Task: estimate the r²SCAN result for a Zn atom (neighbours O at 1.85, 1.86 and 1.92 Å; nearest metal Ga at 3.00 Å; 3.15 Å from the defect) at interstitial H (charge +1; as a hydroxyl; nearest metals Ga at 2.5 Å, In at 2.7 Å, In at 3.0 Å, Zn at 3.0 Å and Ga at 3.1 Å) in a-In–Ga–Zn–O with cation ratio In:Ga:Zn = 1:2:1 (remark: such values missed their lab check; a learned potential made the glass).
Answer: quadrupole coupling C_Q of ⁶⁷Zn 54.0 MHz and field-gradient asymmetry η 0.37

Q: What does HSE give for interstitial O in a stack of monoclinic HfO2(001) between Ti3AlC(001) electrodes (4.7 Å from the electrode's outer plane at interface 1, in the monoclinic HfO2, 7.5×10¹³ per cm²) (remark: one site in one model; the defect moves or rebonds away from this site; the charge is unsure; run without spin)?
A: The charge state at the electrode's Fermi level is -2 e.

Task: estimate the ωB97M-V//r2SCAN+rVV10 result for the reaction Zr* + 4 F* + 4 Htfac(g) → Zr(tfac)4(g) + 4 HF(g) (tfac = trifluoroacetylacetonate) at the added Zr atom (originally bonded to 6 F) on β-ZrF4(100) with one added ZrF4 unit (1.54 nm² cell) (remark: r2SCAN+rVV10 missed its lab check on which materials etch).
Answer: overall reaction energy per atom removed 1.43 eV

Q: What does LAK on r2SCAN+rVV10 geometries give for 2H-stacked MoS2 (P63/mmc) in which hafnium substitutes for 4.17% of the molybdenum atoms (impurity density 7.7×10²⁰ cm⁻³) (bulk layered crystal, periodic array of neutral dopants, at the undoped r2SCAN+rVV10 lattice, no spin-orbit coupling) (remark: not checked against measurements; its carriers just fill a band of the ordered array, and might be free in a random alloy)?
A: The energy of the conduction valley at K relative to the band edge (undoped host) is 0.039 eV and the change on doping in the energy of the conduction valley at K relative to the band edge is 0.023 eV.

Q: What does LAK on r2SCAN geometries give for a Ga atom (neighbours O at 1.86, 1.88 and 1.95 Å; nearest metal Zn at 2.93 Å; 1.71 Å from the defect) with the most spin in its sphere at an O vacancy with one H 2.1 Å away (charge 0; as H on metal; the missing O was bonded to 1 Ga and 3 Zn; the metals nearest to the vacant site are Ga at 1.7 Å, Zn at 2.1 Å, Zn at 2.4 Å, Zn at 2.4 Å and Zn at 3.3 Å) in non-crystalline Ga-Zn oxide of metal composition Ga:Zn = 1:2 (remark: not checked against measurements; a learned potential made the glass; it may ionize in a larger cell; the isotropic part lacks core polarization; this form is never the stable one in HSE06)?
A: The isotropic ⁶⁹Ga hyperfine coupling is 2978 MHz, the principal ⁶⁹Ga hyperfine value (smallest in size) is 2910 MHz, the principal ⁶⁹Ga hyperfine value (middle in size) is 2913 MHz and the principal ⁶⁹Ga hyperfine value (largest in size) is 3110 MHz.

Q: What does r²SCAN give for cleavage on the (10-10) plane of Y in P63/mmc (cut between atomic planes 2.13 Å apart) (remark: a lower, probably false magnetic state was set aside)?
A: The traction (at a rigid opening of 0.15 Å) is 3.30 GPa, the traction (at a rigid opening of 0.3 Å) is 5.58 GPa, the traction (at a rigid opening of 0.45 Å) is 7.01 GPa, the traction (at a rigid opening of 0.6 Å) is 7.93 GPa, the traction (at a rigid opening of 0.8 Å) is 8.70 GPa and the traction (at a rigid opening of 1.05 Å) is 9.05 GPa.

Q: What does r2SCAN on HSE06 geometries give for Ti_Hf in polar orthorhombic hafnium(IV) oxide in Pca21 (charge +1, spin 1/2, about C1 symmetry, nucleus: O with 2 Hf at 2.13 to 2.26 Å, 1 Ti at 2.14 Å and 1 O at 2.29 Å, with the most spin) (remark: a lower, rearranged state exists; the electron may be partly the host's own)?
A: The quadrupole coupling eQVzz/h of ¹⁷O is -7.86 MHz and the net spin on the atom (in its Voronoi cell) is 0.536 electrons.

Q: What does HSE give for the Al_Si–Al_Si complex in sinoite (disilicon dinitride oxide) (charge -1, spin 1/2, about C1 symmetry, nucleus: Al with 1 O at 1.70 Å and 3 N at 1.81 to 1.87 Å, part of the defect, 1.87 Å from the atom with the most spin) (remark: the isotropic part lacks core polarization)?
A: The isotropic ²⁷Al hyperfine coupling a is -22.6 MHz and the axial ²⁷Al hyperfine coupling b (A∥ = a + 2b) is 0.51 MHz.